Calculated properties

Y5MgRh4 (space group P4/mmm) by DFT-r2SCAN => spectral reflectance R(λ) at 450 nm 39 %, spectral reflectance R(λ) at 550 nm 41 %, spectral reflectance R(λ) at 633 nm 52 %, spectral reflectance R(λ) at 650 nm 54 %
orthorhombic H5 Ru1 U1 (space group Immm, orthorhombic) by DFT-r2SCAN => spectral reflectance R(λ) at 450 nm 29 %, spectral reflectance R(λ) at 550 nm 26 %, spectral reflectance R(λ) at 633 nm 38 %, spectral reflectance R(λ) at 650 nm 39 %
LaPdSb2 (space group P4/nmm) by r2SCAN+rVV10 => spectral reflectance R(λ) at 450 nm 40 %, spectral reflectance R(λ) at 550 nm 44 %, spectral reflectance R(λ) at 633 nm 45 %, spectral reflectance R(λ) at 650 nm 48 %
tetragonal Ge2 Mg4 Sr1 (space group P42/mnm, tetragonal) by DFT-r2SCAN => spectral reflectance R(λ) at 450 nm 57 %, spectral reflectance R(λ) at 550 nm 58 %, spectral reflectance R(λ) at 633 nm 56 %, spectral reflectance R(λ) at 650 nm 56 %
tetragonal Mg4 Rh1 Sc5 (space group P4/mmm, tetragonal) by DFT-r2SCAN => spectral reflectance R(λ) at 450 nm 48 %, spectral reflectance R(λ) at 550 nm 50 %, spectral reflectance R(λ) at 633 nm 53 %, spectral reflectance R(λ) at 650 nm 53 %
tetragonal Pd3 Zn1 (space group I4/mmm, tetragonal) by DFT-r2SCAN => spectral reflectance R(λ) at 450 nm 61 %, spectral reflectance R(λ) at 550 nm 64 %, spectral reflectance R(λ) at 633 nm 66 %, spectral reflectance R(λ) at 650 nm 67 %
rhombohedral O6 Sb1 Se2 (space group R3, rhombohedral) by r2SCAN+rVV10 => spectral reflectance R(λ) at 450 nm 20 %, spectral reflectance R(λ) at 550 nm 17 %, spectral reflectance R(λ) at 633 nm 14 %, spectral reflectance R(λ) at 650 nm 13 %
orthorhombic Cu2 Pd3 Sn1 (space group Cmmm, orthorhombic) by DFT-r2SCAN => spectral reflectance R(λ) at 450 nm 51 %, spectral reflectance R(λ) at 550 nm 58 %, spectral reflectance R(λ) at 633 nm 61 %, spectral reflectance R(λ) at 650 nm 62 %
Zr6MoTe2 (space group P-62m) by DFT-r2SCAN => spectral reflectance R(λ) at 450 nm 51 %, spectral reflectance R(λ) at 550 nm 52 %, spectral reflectance R(λ) at 633 nm 57 %, spectral reflectance R(λ) at 650 nm 57 %
orthorhombic As3 Na1 Pd4 (space group Imm2, orthorhombic) by DFT-r2SCAN => spectral reflectance R(λ) at 450 nm 52 %, spectral reflectance R(λ) at 550 nm 57 %, spectral reflectance R(λ) at 633 nm 55 %, spectral reflectance R(λ) at 650 nm 54 %
tetragonal In1 Pd4 Y5 (space group P4/mmm, tetragonal) by DFT-r2SCAN => spectral reflectance R(λ) at 450 nm 39 %, spectral reflectance R(λ) at 550 nm 49 %, spectral reflectance R(λ) at 633 nm 50 %, spectral reflectance R(λ) at 650 nm 50 %
orthorhombic Ca1 La2 Se3 (space group Immm, orthorhombic) by r2SCAN+rVV10 => spectral reflectance R(λ) at 450 nm 9 %, spectral reflectance R(λ) at 550 nm 18 %, spectral reflectance R(λ) at 633 nm 16 %, spectral reflectance R(λ) at 650 nm 15 %
Ca2CuGa2 (space group C2/m) by DFT-r2SCAN => spectral reflectance R(λ) at 450 nm 55 %, spectral reflectance R(λ) at 550 nm 56 %, spectral reflectance R(λ) at 633 nm 61 %, spectral reflectance R(λ) at 650 nm 62 %
tetragonal Ir3 La2 Pt1 Sb4 (space group P-4m2, tetragonal) by DFT-r2SCAN => spectral reflectance R(λ) at 450 nm 40 %, spectral reflectance R(λ) at 550 nm 39 %, spectral reflectance R(λ) at 633 nm 41 %, spectral reflectance R(λ) at 650 nm 42 %
LaPdPt3B (space group P6/mmm) by DFT-r2SCAN => spectral reflectance R(λ) at 450 nm 56 %, spectral reflectance R(λ) at 550 nm 57 %, spectral reflectance R(λ) at 633 nm 56 %, spectral reflectance R(λ) at 650 nm 56 %
Sr2Pt3Zn4 (space group Cmce) by DFT-r2SCAN => spectral reflectance R(λ) at 450 nm 52 %, spectral reflectance R(λ) at 550 nm 51 %, spectral reflectance R(λ) at 633 nm 57 %, spectral reflectance R(λ) at 650 nm 57 %
hexagonal In1 Ir1 La1 (space group P-62m, hexagonal) by DFT-r2SCAN => spectral reflectance R(λ) at 450 nm 54 %, spectral reflectance R(λ) at 550 nm 54 %, spectral reflectance R(λ) at 633 nm 44 %, spectral reflectance R(λ) at 650 nm 45 %
Rb2NaMgF6 (space group Fm-3m) by DFT-r2SCAN => spectral reflectance R(λ) at 450 nm 2 %, spectral reflectance R(λ) at 550 nm 1 %, spectral reflectance R(λ) at 633 nm 0.0 %, spectral reflectance R(λ) at 650 nm 0.0 %
SrAcB12 (space group Fm-3m) by DFT-r2SCAN => spectral reflectance R(λ) at 450 nm 27 %, spectral reflectance R(λ) at 550 nm 19 %, spectral reflectance R(λ) at 633 nm 11 %, spectral reflectance R(λ) at 650 nm 10 %
Sr3Zn2Al9 (space group Immm) by DFT-r2SCAN => spectral reflectance R(λ) at 450 nm 64 %, spectral reflectance R(λ) at 550 nm 63 %, spectral reflectance R(λ) at 633 nm 63 %, spectral reflectance R(λ) at 650 nm 62 %
monoclinic N1 Ni4 Zn1 (space group C2/c, monoclinic) by DFT-r2SCAN => spectral reflectance R(λ) at 450 nm 48 %, spectral reflectance R(λ) at 550 nm 53 %, spectral reflectance R(λ) at 633 nm 56 %, spectral reflectance R(λ) at 650 nm 56 %
orthorhombic Au5 Ca6 Rh1 (space group Immm, orthorhombic) by DFT-r2SCAN => spectral reflectance R(λ) at 450 nm 43 %, spectral reflectance R(λ) at 550 nm 65 %, spectral reflectance R(λ) at 633 nm 69 %, spectral reflectance R(λ) at 650 nm 69 %
HfNbSnB (space group P-3m1) by DFT-r2SCAN => spectral reflectance R(λ) at 450 nm 50 %, spectral reflectance R(λ) at 550 nm 47 %, spectral reflectance R(λ) at 633 nm 49 %, spectral reflectance R(λ) at 650 nm 49 %
orthorhombic Au1 Pd1 Ta1 (space group Imm2, orthorhombic) by DFT-r2SCAN => spectral reflectance R(λ) at 450 nm 49 %, spectral reflectance R(λ) at 550 nm 51 %, spectral reflectance R(λ) at 633 nm 55 %, spectral reflectance R(λ) at 650 nm 56 %